HfO2 (Pca21), Si on Hf's site next to Zr on Hf's site, charge +1, spin 1/2, about C1 symmetry, nucleus: O with 1 Si at 1.87 Å and 2 Hf at 2.10 to 2.23 Å, 2.22 Å from the atom with the most spin; hybrid DFT (HSE06) (remark: the electron may be partly the host's own); p-projected spin magnetization within the atom's PAW sphere 0.223 electrons